Calculations on oxygen-site bromine (Br(O)) in α-quartz GeO₂ with DD-RSH-CAM (remark: the host's gap may be too wide; this method missed its lab check) yield a transition level above valence band (+1/-1) of 6.65 eV and a transition level below conduction band (+1/-1) of 1.73 eV.

With G₀W₀@r2SCAN + r2SCAN relaxation energies, we obtain for interstitial silver (Agᵢ) in ordered Hf₀.₅Zr₀.₅O₂ [Cmmm] (remark: a lower state may be missing; less sure for a partly filled d or f shell; the carriers may be the host's own; the host's gap may be too narrow; not converged with the cell's size; not checked against measurements) a transition level above valence band (+3/+2) of 1.01 eV, a transition level above valence band (+2/+1) of 1.48 eV and a transition level above valence band (+1/-1) of 4.76 eV.

With HSE06, we obtain for Ru on Ga's site in Ga7AlAs8 [F-43m] (an ordered alloy, on the 4a site with 4 As neighbours at a mean 2.46 Å) (remark: spin-orbit coupling matters here, and is left out; less sure for a partly filled d or f shell) a transition level above valence band (+1/0) of 0.68 eV, a transition level below conduction band (+1/0) of 0.80 eV, a transition level above valence band (0/-1) of 1.35 eV and a transition level below conduction band (0/-1) of 0.13 eV.

With HSE06, we obtain for a vacancy of Y in cubic Y2O3 [Ia-3] (on the Y site with 6 O neighbours at a mean 2.28 Å, net spin 1 μB at charge 0 and 0 μB at charge -1) (remark: one charge is never the lowest (negative U)) a transition level above valence band (0/-1) of 2.05 eV and a transition level below conduction band (0/-1) of 3.60 eV.

Calculations on magnesium-site tantalum (Ta(Mg)) in ordered Mg₀.₅Zn₀.₅Se [P4̄m2] (ordered phase of the alloy) with r2SCAN+rVV10 with HSE06 band edges (remark: spin-orbit coupling matters here, and is left out; less sure for a partly filled d or f shell; the host's gap may be too narrow) yield a transition level above valence band (+2/+1) of 1.30 eV and a transition level below conduction band (+2/+1) of 1.65 eV.

With HSE06, we obtain for interstitial boron (Bᵢ) in ZrSiO₄ [I4₁/amd] (remark: a lower state may be missing; the host's gap may be too narrow; this method missed its lab check) a transition level above valence band (+3/+1) of 4.47 eV, a transition level below conduction band (+3/+1) of 1.99 eV, a transition level above valence band (+1/-1) of 5.10 eV, a transition level below conduction band (+1/-1) of 1.36 eV, a transition level above valence band (-1/-3) of 5.57 eV and a transition level below conduction band (-1/-3) of 0.89 eV.

Calculations on Ca on Ga's site next to Fe on Ga's site in wurtzite GaN [P63mc] (in its lowest form at each charge) with HSEsol (remark: not checked against measurements) yield a transition level above valence band (0/-1) of 0.82 eV, a pressure coefficient of the transition level's height above the valence band (0/-1) of 10 meV/GPa and a pressure coefficient of the transition level's depth below the conduction band (0/-1) of 27 meV/GPa.

Calculations on sulfur-site tin (Sn(S)) in ordered GeSe₀.₇₅S₀.₂₅ [P1̄] (ordered phase of the alloy) with G₀W₀@r2SCAN + r2SCAN+rVV10 relaxation energies (remark: a lower state may be missing; a charge may not be stable; not converged with the cell's size; not checked against measurements) yield a transition level above valence band (0/-1) of 0.84 eV and a transition level above valence band (-1/-2) of 0.94 eV.